First-principles data

Calculations on a 2D sheet of H₃OF with rSCAN yield an ionization potential of 9.36 eV.